According to r²SCAN with half a core hole, an O atom (neighbours Ga at 1.86 Å (which has 4 O), Ga at 1.88 Å (4 O), In at 2.13 Å (5 O)) in low-density a-InGaZnO4 (ρ = 5.53 g/cm³) (quenched structure 4, no defects, broadening of 1 eV, energy axis shifted so the ZnO peak matches experiment) (remark: such values missed their lab check; a learned potential made the glass) has an onset of the O K-edge absorption (where the cross-section reaches 0.25 Mb) of 532.80 eV, a centroid of the O K-edge absorption (over 528 to 548 eV) of 538.72 eV, a peak energy of the O K-edge absorption (1st of 2 peaks) of 536.6 eV and a peak energy of the O K-edge absorption (2nd of 2 peaks) of 546.1 eV.

At the rev-vdW-DF2//r²SCAN+rVV10 level, the etch step CCl4(g) → CCl (on 4 Ti) + 3 Cl (each on 3 Ti) (CCl4 breaking its C-Cl bond) on pristine Ti(0001) surface (cell area 1.19 nm²) (remark: not checked against measurements; its electronic state is in doubt; r2SCAN+rVV10's magnetism here may be an artefact) shows a reaction energy (from the separated reactants to the product) of -11.36 eV.

At the B2GP-PLYP-D3(BJ)//ωB97X-D3(BJ) level, the dipolar dissociation (DD) channel e⁻ + CrO(OH) → O⁻ + [Cr(OH)]⁺ + e⁻ (gas phase) (remark: not checked against measurements) shows a thermochemical threshold energy at 0 K of 11.51 eV.

According to ωB97M-V//ωB97X-D3(BJ), the gas-phase dissociative ionization e⁻ + Si(NH2)(NMe2)2 → Si(NMe2)2 + NH2⁺ + 2 e⁻ (remark: not checked against measurements) has a thermochemical threshold energy at 0 K of 13.50 eV.

According to a collision-limit estimate on r²SCAN-D4//PBE0-D3(BJ), the gas-phase reaction NbF5(NMe3) → NbF5 + NMe3 (remark: not checked against measurements) has a log10 of an upper bound on the high-pressure rate constant in s⁻¹ (200 °C) of 5.0, a log10 of an upper bound on the high-pressure rate constant in s⁻¹ (300 °C) of 7.2 and a log10 of an upper bound on the high-pressure rate constant in s⁻¹ (400 °C) of 8.8.

According to PBE0-D3(BJ) on r²SCAN+rVV10 geometries, one CH4 molecule in a-C:H with a hydrogen content of 36 at.% (simulation cell C96H54) (diffusion bottleneck in a single cell, its center 1.65 Å from the closest atom of the guest-free glass, closest contact d(H···H) = 1.74 Å) (remark: not checked against measurements; the glass is a bond-switching model) has a barrier to permeation (highest point of the easiest path through the glass, relative to the free gas) of 1.99 eV and a barrier to diffusion (highest point of the easiest path through the glass, relative to the lowest site) of 2.41 eV.

At the r²SCAN+rVV10 level, Y-doped polar orthorhombic Hf0.5Zr0.5O2 (Pca2₁) with Y on 6.25% of cation sites and charge-compensating vacancies on 1.56% of O sites (stress-free, one Hf15Zr15Y2O63 SQS, most favourable unconstrained ferroelectric reversal path identified in a cell of 32 f.u.) (remark: not checked against measurements) shows a switching barrier of 40.9 meV per formula unit.

At the B2GP-PLYP-D3(BJ)//ωB97X-D3(BJ) level, the gas-phase dissociative electron attachment e⁻ + Hf(MeCp)Me → Hf(MeCp) + CH3⁻ (remark: not checked against measurements; spin-contaminated) shows a thermochemical threshold energy at 0 K of 3.13 eV.

At the r²SCAN+rVV10 level, a freestanding (11-20)-oriented film of wurtzite AlN (P63mc, 10 cation layers thick) (uncapped, biaxial strain: +2%) (remark: not checked against measurements; the k-mesh can miss a band edge) shows an electron affinity (from the bulk band edge, mean of both faces) of 1.62 eV.

At the B3LYP-D4/C-PCM with no outer waters level, [TeF2(OH)2] dissolved in water (seesaw geometry, singlet state) shows a O-H bond length of the most positive H of 0.977 Å, a zero-point energy of 78.3 kJ/mol and a coordination number of Te of 4.

At the r²SCAN ΔSCF on r²SCAN+rVV10 geometries level, a surface O atom (bonded to Si, and to Al of the adsorbate; 0.3 Å below the adsorbate-free surface's top heavy atom) beside the adsorbed product of the step O-AlMe2* + H → O-AlMe(CH2)* + H2 (earlier: AlMe3 monomer binds at O-H and loses Me as CH4) on hydroxylated α-cristobalite SiO2(101) (single silanols, 4.9 OH/nm²) (coverage = 0.61/nm2) (remark: its lab check passed, but had no case like this; the product may have lower forms) shows a core-level O 1s binding energy (from the vacuum level of the adsorbate-free surface, calibrated to one measured line) of 536.71 eV, a core-level O 1s binding-energy shift (relative to the substrate's own line) of -1.26 eV, an initial-state part of the O 1s shift (relative to the substrate's own line) of -1.13 eV and a final-state (screening) part of the O 1s shift (relative to the substrate's own line) of -0.13 eV.

At the DFT-HSE06 level, an unsaturated bond on a C atom bonded to three Si atoms, close to the interface of SiO2 on the polar faces of 4H-SiC, model 3 (0.7 Å into the 4H-SiC from interface 2, the C face, (000-1), of 4H-SiC against SiO2, total charge 0, reaction: C• + H2 → C-H + H) (remark: one path at one site in one model; this method missed its lab check) shows an energy of the initial state relative to the neutral dangling bond alone and H2 in the gas of 0.14 eV, an energy of the transition state relative to the neutral dangling bond alone and H2 in the gas of 0.42 eV, an energy of the final state relative to the neutral dangling bond alone and H2 in the gas of 0.18 eV and a reaction energy from separated reactants to separated products of 0.04 eV.

According to vdW-DF2, SiF4 on unpassivated TiN(100) (molecularly adsorbed at 0.86 per nm²) has a shortest bond from adsorbate Si to surface N of 1.72 Å.

At the DFT-r2SCAN level, polar orthorhombic (Pca21) HfO2 with La on 3.12% of the cation sites and Nb on 3.12% of the cation sites (stress-free, one quasi-random Hf30LaNbO64 cell) shows a mean static permittivity (at fixed strain) of 22.9, a static permittivity along the long axis a (at fixed strain) of 20.2, a static permittivity along b (at fixed strain) of 25.1 and a static permittivity along the polar axis c (at fixed strain) of 23.5.

According to B2GP-PLYP-D3(BJ)//ωB97X-D3(BJ), the reaction AlFBr(g) → AlF(g) + Br(g) (remark: not checked against measurements) has a bond dissociation energy at 0 K of 2.24 eV.

At the LAK + Boltzmann transport with a constant mean free path level, hexagonal Zr5Sn3C (P63/mcm, No. 193) (crystal structure from r2SCAN) (remark: the same calculation in r2SCAN missed its lab check; so anisotropic that a polycrystal's value can lie far from the mean) shows an ordinary weak-field Hall coefficient at 295 K (negative if electron-like) (field along a) of -1.81 ×10⁻¹⁰ m³/C, an ordinary weak-field Hall coefficient at 295 K (negative if electron-like) (field along c) of -8.33 ×10⁻¹⁰ m³/C and an ordinary weak-field Hall coefficient at 295 K (negative if electron-like) (averaged over directions) of -3.99 ×10⁻¹⁰ m³/C.

According to PBEsol ΔSCF on r²SCAN geometries, a H–H defect pair (H(i)–H(i)) in hexagonal La2O3 (charge +2, on the O site with 4 La at 2.37 to 2.45 Å, atom: O with 1 H at 0.99 Å, 6 La at 2.64 to 3.05 Å and 1 O at 2.68 Å, 1.0 Å from the defect) (remark: such values missed their lab check) has a core-level O 1s binding-energy shift (relative to the same site in the perfect crystal) of 2.36 eV and a core-level O 1s binding-energy shift (relative to the mean over O's sites in the perfect crystal) of 2.11 eV.

According to ωB97M-V//r²SCAN+rVV10, N adatom on H-terminated Ge(100)-(2×1) (one H per dimer atom) (adsorbate loading of 0.78 per nm²) (remark: not checked against measurements; at best metastable, as a reacted form is lower in r2SCAN+rVV10; a bond of the surface opens) has an adsorption energy (negative if bound) of -3.02 eV and an adsorption energy (against half a free N2 molecule) of 1.99 eV.

At the r²SCAN ΔSCF on r²SCAN+rVV10 geometries level, a C atom (in C6H7; bonded to 3 C, and to Ru of the surface) of reacted Pt(MeCp)Me3 (split into C2H6Pt (on Ru), C6H7 (on Ru) and CH3 (on Ru)) on bare Ru(0001) surface (coverage = 0.99/nm2) (remark: its lab check passed, but had no case like this; other products may be lower) shows a core-level C 1s binding energy (from the Fermi level, calibrated to one measured line) of 284.18 eV.

At the rev-vdW-DF2 level, CO adlayer on the Al/Co-terminated CoAl(110) surface (A = 0.91 nm²) (remark: not checked against measurements; the program warned about an electronic state) shows a mean adsorption energy per adsorbate (negative if bound) (4.4 per nm²) of -2.30 eV.

At the rev-vdW-DF2 level, the F_Ni defect 2.1 Å beneath the Al/Ni-terminated (110) surface of NiAl (remark: this method missed its lab check on pure metals) shows a substitution energy (F taken from gaseous HF minus ½ H2, Ni returned to ferromagnetic solid Ni) of 1.57 eV and a segregation energy (from the like site 4.2 Å deep, negative if this site is favored) of -0.05 eV.

At the r²SCAN+rVV10 level, perovskite SrTiO3 with 2 Er substituting for Ti and 1 O vacancy per 4 formula units (lowest-energy ordering sampled, stress-free Pm structure) (remark: not checked against measurements; 4f levels left out) shows a share of O in the valence band edge of 0.71, a share of Er in the valence band edge of 0.28, a share of Ti in the conduction band edge of 0.56, a share of O in the conduction band edge of 0.24 and a share of Sr in the conduction band edge of 0.17.

At the transition-state theory on r²SCAN+rVV10 level, the reaction O-H* + Ti(NMe2)4 → O-Ti(NMe2)3* + HNMe2 (Ti(NMe2)4 = tetrakis(dimethylamido)titanium) at a full inhibitor layer of aniline (bound by aniline + OH* → C6H6N* + H2O; 2.7 per nm²) on amorphous TiO2 with 4.1 OH per nm² (1.46 nm² cell, gas at 10 Pa) (remark: not checked against measurements; a surface atom is drawn up, over an unknown barrier; one patch of a glass that a learned potential made; with estimated vibrations) shows a Arrhenius activation energy of desorption of the gaseous product (250 °C) of 1.11 eV, a log10 of the prefactor of desorption of the gaseous product in s⁻¹ (250 °C) of 18.1 and a log10 of the rate constant of desorption of the gaseous product in s⁻¹ (250 °C) of 7.4.

At the r²SCAN molecular dynamics level, a recoiling O atom in Al2O3 (structure: corundum, PKA coordination: 4 Al, cell: 190 atoms, temperature: 0 K, recoil angle to [-1010]: ~3°, angle from head-on to a bonded neighbor: 48°, impact parameter: 0.1 Å (O atom 2.5 Å ahead)) shows a greatest kinetic energy of any other atom (after a recoil of 11.9 eV) of 2.7 eV, a greatest kinetic energy of any other atom (after a recoil of 17.2 eV) of 4.5 eV, a greatest kinetic energy of any other atom (after a recoil of 20.6 eV) of 5.4 eV, a greatest kinetic energy of any other atom (after a recoil of 22.6 eV) of 5.8 eV and a greatest kinetic energy of any other atom (after a recoil of 24.8 eV) of 6.4 eV.

According to transition-state theory on rev-vdW-DF2//r²SCAN+rVV10 (no better than guessing on published processes), the initial uptake of methoxo(methyl)bis(methylcyclopentadienyl)hafnium after the inhibitor butanethiol (100 Pa; a layer with a one-molecule gap in each cell wherever it stays) on bare Cu(111) versus amorphous SiO2 with 4.1 OH per nm² (precursor at 10 Pa) (remark: this method missed its lab check on sticking probabilities; first steps on ideal surfaces, not a film's selectivity; one patch of a glass that a learned potential made; the reference surface relaxed to a lower form; the slab has a lower form; this approach missed its lab check on selectivity; uptake on Cu(111) is rough) has a log10 of the uptake rate on Cu(111) over that on SiO2 (150 °C) of -36.7 and a log10 of the uptake rate on Cu(111) over that on SiO2 (250 °C) of -30.6.

At the r²SCAN+rVV10//rev-vdW-DF2 level, cyclo[CH2CH2CH2CH2CH2CH2] adsorbed on Rh(211) (remark: the same calculation in rev-vdW-DF2 missed its lab check; the slab's lower magnetic state isn't used) shows an adsorption energy (negative if bound) of -0.99 eV and a formation energy (against CH4(g) and H2(g)) of 3.36 eV.

At the LC-ωPBE-D3(BJ)/SMD//B3LYP-D4 with no outer waters and a literature proton hydration energy level, the reaction [Pb(NH3)2(H2O)2]²⁺ ⇌ [Pb(NH3)2(OH)(H2O)]⁺ + H⁺ in aqueous solution (remark: the same calculation in ωB97M-V/SMD missed its lab check; the method's mean absolute error on like measurements is 4.1 log units) shows a pKa at 25 °C of 9.7.

According to CCSD(T)//PBE0-D3(BJ), the gas-phase reaction Si(NHMe)(OMe)3 → Si(OMe)3 + NHMe (remark: not checked against measurements) has a bond dissociation enthalpy at 298 K of 455.7 kJ/mol.

According to HSE06 on r²SCAN geometries, an O atom (bonded to 1 In, 1 Ga and 1 Zn at 1.79 to 2.15 Å) in amorphous In-Ga-Zn oxide (In:Ga:Zn = 2:1:1) (defect-free, quenched sample 5) (remark: such values missed their lab check; a learned potential made the glass) has a quadrupole coupling C_Q of ¹⁷O of 4.59 MHz.

At the PBEsol + non-self-consistent spin-orbit coupling on rescaled r²SCAN geometries level, a free-standing 0.23 nm thick (100) film of cubic ZrN (Fm-3m, No. 225) (1 monolayer, 300 K, transport along [001]) (remark: not checked against measurements; a slightly lower magnetic state may exist) shows a ballistic conductance per width of 4.53 G₀/nm, a ballistic conductance per cross-sectional area of 1.54 ×10¹⁵ S/m², a ratio to the bulk's ballistic conductance per area of 1.46 and a ratio to the bulk's conductivity (at the same constant relaxation time) of 0.774.

At the r²SCAN+rVV10 level, the etch step (*N)2(*NH)Si(NH2) + HBr(g) → (*N)2(*NH)SiBr + NH3(g) (HBr replacing NH2) on beta-Si3N4 (0001) surface bearing 6.0 NH2 and 6.0 NH per nm² (cell area 1.50 nm²) (remark: this method missed its lab check on barriers; a higher saddle may lie on the way; the saddle covers only a later part of the step; the saddle covers only part of the step) shows a reverse barrier (from the adsorbed products) of 1.41 eV.

According to ωB97M-V//ωB97X-D3(BJ), the reaction TiCl3(NC4H8)⁺(g) → TiCl2(NC4H8)(g) + Cl⁺(g) (ligand: pyrrolidino) (remark: not checked against measurements; the ion is at best metastable) has a dissociation energy at 0 K of 8.52 eV.